Computed values

When S diffusion in fcc Cu along the Σ3 (111) symmetric tilt grain boundary with tilt axis [1-10] is calculated with PBEsol (remark: the same calculation in r2SCAN missed its lab check), the substitutional sulfur energy relative to the most stable sulfur state there is 0.00 eV, the energy difference between the substitutional S–vacancy pair on Cu sites and the most stable state of S there is 0.86 eV and the interstitial or interstitialcy S defect energy, with the most stable S state there as zero is 1.98 eV.
When the gas-phase dissociation SnF4(py)⁺ (in loosely held pieces) → SnF3(py)⁺ + F (py: pyridine) is calculated with ωB97M-V//ωB97X-D3(BJ) (remark: not checked against measurements), the dissociation energy at 0 K is 1.62 eV.
We ran HSE06 at r2SCAN's lattice on C on O's site next to a vacancy of O in β-Ga2O3 (C2/m) (charge -2, at a 4-fold site of O and a 3-fold site of O, C1 symmetry, local vibrational mode: the only one, mainly a stretch of Ga-C) (remark: its lab check passed, but had no case like this) and found that its harmonic frequency ω is 932 cm^-1.
We ran ωB97M-V//r2SCAN+rVV10 on the reaction H* + H* → H2(g) (recombinative desorption) at two top atoms that surface each other across a trough (Ga-H and As-H) on otherwise clean (110)-oriented GaAs surface (cell cross-section 1.35 nm² parallel to the surface) (remark: r2SCAN+rVV10 missed its lab check on barriers) and found that its activation energy barrier (E_a) is 1.02 eV and its barrier for the back reaction of the adsorbed products is 1.32 eV.
When the gas-phase reaction SnMe3(vinyl) → SnHMe3 + C2H2 is calculated with transition-state theory on ωB97M-V//PBE0-D3(BJ) (remark: not checked against measurements), the log10 of the high-pressure-limit rate constant in s⁻¹ at 200 °C is -23.4, the log10 of the high-pressure-limit rate constant in s⁻¹ at 300 °C is -17.0 and the log10 of the high-pressure-limit rate constant in s⁻¹ at 400 °C is -12.4.
When *CH3C → *CH2C + *H on Mo5Si3(110) (Si-terminated) is calculated with RPBE//rev-vdW-DF2, the activation energy (E_a) relative to the adsorbed reactant state is 0.62 eV.
When Ge-doped stepped Ir(211) (one dopant atom on the Ir site 2.2 Å below the surface) is calculated with rev-vdW-DF2, the Δz of Ge from the topmost clean-surface atoms (positive outward) is -2.28 Å, the distance of Ge from the ideal lattice position is 0.04 Å, the shortest d(Ge–Ir) is 2.58 Å, the Bader charge on Ge is 0.74 e and the largest host-lattice atomic displacement u_max is 0.09 Å.
We ran r2SCAN+rVV10 on wurtzite Al0.75Sc0.25N with Zn on 4.17% of the cation sites and Hf on 4.17% of the cation sites (stress-free, one quasi-random Al32Sc12Hf2Zn2N48 cell) (remark: not checked against measurements) and found that its lattice constant a is 3.248 Å and its lattice constant c is 5.013 Å.
We ran HSE06 on a Ti vacancy in a stack of monoclinic HfO2(001) between Ti3AlC(001) electrodes (4.1 Å inside the electrode from interface 1, at a site bonded to 4 Al + 2 C, 7.5×10¹³ per cm²) (remark: one site in one model; run without spin; a hybrid's energy for a metal is a doubtful reference; not checked against measurements) and found that its formation energy at the electrode's Fermi level (against hcp Ti) is 3.37 eV.
We ran r2SCAN ΔSCF on an O atom (neighbours Zn at 1.98 Å (which has 5 O), Zn at 1.99 Å (5 O), Zn at 2.00 Å (5 O), In at 2.12 Å (5 O)) in amorphous In-Ga-Zn oxide (In:Ga:Zn = 5:1:6) (defect-free, quenched sample 4) (remark: not checked against measurements; a learned potential made the glass) and found that its ΔBE(O 1s) relative to the O mean in the defect-free film is 0.12 eV.
We ran HSE06 on r2SCAN+rVV10 geometries on a free-standing (001) slab of tetragonal (P42/nmc) HfO2 with 8 cation layers ((a, b, c) = (3.6, 3.6, 5.2) Å for indexing, 2:1 F-for-O exchange on both faces, 2 O replaced per face per 25 Å² cell) (remark: not checked against measurements) and found that its energy of the parent bulk crystal relative to the bulk monoclinic (P21/c) phase is 154.7 meV per cation.
We ran r2SCAN on an O atom (bonded to 1 In and 2 Ga; 3.24 Å from the defect) at interstitial H (charge -1; as a hydroxyl; nearest metals Ga at 2.3 Å, Ga at 2.8 Å, In at 3.3 Å, In at 3.3 Å and In at 3.6 Å) in amorphous phase of InGaZnO4 (270 K/ps quench) (remark: not checked against measurements; a learned potential made the glass; metals trap two of the electrons, and in HSE06 such forms are almost never as stable as charge +1; without the cell's charged background, about 0.2 eV higher per unit of positive charge; with the core hole its sign may differ) and found that its initial-state oxygen 1s core-electron binding energy minus its mean value in the film without defects is 0.75 eV and its initial-state chemical shift of the O 1s XPS binding energy from the same atom's defect-free value is -0.08 eV.
We ran PBEsol on indium-doped AlN, hexagonal BN-like polymorph with planarity enforced, 8.33% cation-site doping (lattice-matched in plane to wurtzite (0001), biaxially strained by +1%, one SQS supercell (Al44In4N48)) (remark: not checked against measurements) and found that its lattice constant a is 3.178 Å and its lattice constant c is 4.469 Å.
We ran HSE06 on Ta2Te3 (C2/m, #12) (crystal structure from r²SCAN, cell edges b, c, a in order of increasing length) (remark: without dispersion, so weakly bound layers or chains may lie too far apart) and found that its ⟨v_F⟩ is 3.52 ×10⁵ m/s.
When SiCl4 on Si(111) whose top Si atoms each carry one CH3 (intact molecule, surface coverage 0.87 nm^-2) is calculated with r2SCAN+rVV10, the Q_Bader(adsorbate), net is 0.00 e and the adsorption-induced change in vacuum level, ΔE_vac is 0.00 eV.
When a substitutional In impurity at a lattice site 2.2 Å beneath the (110) surface of Nb is calculated with rev-vdW-DF2, the Δz of In from the topmost clean-surface atoms (positive outward) is -2.25 Å, the distance of In from the ideal lattice position is 0.01 Å, the shortest d(In–Nb) is 2.90 Å, the Bader charge on In is -0.50 e and the largest host-lattice atomic displacement u_max is 0.13 Å.
When off-center N on Si's site in RhSi (Pnma) is calculated with r2SCAN (remark: not checked against measurements), the ΔE_f relative to the most stable N site (Rh-rich limit set by E_f = 0 for a native defect) is 0.00 eV, the ΔE_f relative to the most stable N site (Si-rich limit set by E_f = 0 for a native defect) is 4.07 eV and the ΔE_f relative to the most stable N site (midpoint chemical potentials) is 0.96 eV.
We ran LC-ωPBE-D3(BJ)/SMD//B3LYP-D4 with no outer waters on the aqueous conversion of [In(NH3)(H2O)5]³⁺ (octahedral, singlet) to [In(NH3)(H2O)6]³⁺ (pentagonal bipyramidal, singlet) (balanced by liquid water) (remark: not checked against measurements) and found that its change in standard Gibbs free energy at 25 °C is 25.6 kJ mol⁻¹.
When the aqueous cleavage of the Ge-O bond of Ge(OH)3-OSi(OH)3 (a cluster model of SiGe's oxide) by water (3 further explicit waters, in pure water, associative path) is calculated with ωB97M-V/C-PCM//B3LYP-D4 (remark: this method missed its lab check; the vibrations don't confirm a saddle), the G(TS4) − G(separated reactants) for Ge-O cleavage at 25 °C is 37.9 kJ mol⁻¹.
We ran transition-state theory on r2SCAN+rVV10 on the reaction C4H12NOSi* + H* → C4H13NOSi at a full inhibitor layer of bis(dimethylamino)dimethylsilane (bound by SiMe2(NMe2)2 + H* → SiC4H12N* + C2H7N; 2.0 per nm²) on amorphous TiO2 with 4.1 OH/nm² (cell footprint 1.46 nm²) (remark: this method missed its lab check on layers' densities and losses; one patch of a glass that a learned potential made) and found that its Arrhenius activation energy of the gaseous product's desorption step, 250 °C is 1.36 eV, its log10(A_des / s⁻¹) for the gaseous product at 250 °C is 20.2 and its 250 °C desorption rate constant of the gaseous product, as log10(k/s⁻¹) is 7.1.
When Co(NO)(a) → Co(a) + NO(a) on the CoSi2(111) surface terminated by Si is calculated with harmonic transition-state theory on rev-vdW-DF2 (remark: this method missed its lab check on barriers; an earlier saddle may be higher), the log10 k_f(200 °C) in s⁻¹ is -3.9, the log10 k_f(300 °C) in s⁻¹ is -1.1, the log10 k_f(400 °C) in s⁻¹ is 0.8 and the 300 °C reverse rate constant per site at unit coverages, log10(k/s⁻¹) is 9.2.
When an In atom (neighbours O at 2.13, 2.21, 2.23, 2.26 and 2.31 Å; H at 1.82 Å; nearest metal In at 3.06 Å; 1.82 Å from the defect) at interstitial H (charge -1; as H on metal; nearest metals In at 1.8 Å, In at 2.1 Å, Ga at 3.3 Å, Zn at 3.4 Å and In at 3.6 Å) in amorphous In-Ga-Zn oxide (In:Ga:Zn = 2:2:1) is calculated with r2SCAN (remark: not checked against measurements; a learned potential made the glass; usually not the lowest form at this charge; without the cell's charged background, about 0.2 eV higher per unit of positive charge; with the core hole its sign may differ), the initial-state indium 1s core-electron binding energy minus its mean value in the film without defects is -0.04 eV and the initial-state chemical shift of the In 1s XPS binding energy from the same atom's defect-free value is -0.36 eV.
When an O atom (bonded to C and Si, and to Mo of the surface) of intact adsorbed SiMe3(OMe) on clean Mo(110) (adsorbed at an areal density of 0.89/nm²) is calculated with r2SCAN+rVV10, the O-C bond distance is 1.44 Å, the O-Si bond distance is 1.71 Å, the O(adsorbate)-Mo(surface) bond distance is 2.32 Å and the perpendicular height above the outermost heavy atom of the adsorbate-free substrate is 2.4 Å.
When an O atom (neighbours Ga at 1.86 Å (which has 3 O), Zn at 1.96 Å (4 O), In at 2.17 Å (6 O); 3.42 Å from the defect) at an O vacancy holding one H (charge 0; as H on metal; the missing O was bonded to 2 In and 1 Ga; nearest metals Zn at 1.7 Å, Ga at 1.9 Å, In at 2.4 Å, In at 2.5 Å and In at 3.8 Å) in a-In–Ga–Zn–O with cation ratio In:Ga:Zn = 1:2:1 is calculated with HSE06 on r2SCAN geometries (remark: a learned potential made the glass; it may ionize in a larger cell; this form is never the stable one in HSE06), the spin-up minus spin-down s-electron count in the atomic PAW sphere is 0.009 electrons and the p spin population ρ_p inside the atom's PAW sphere is 0.053 electrons.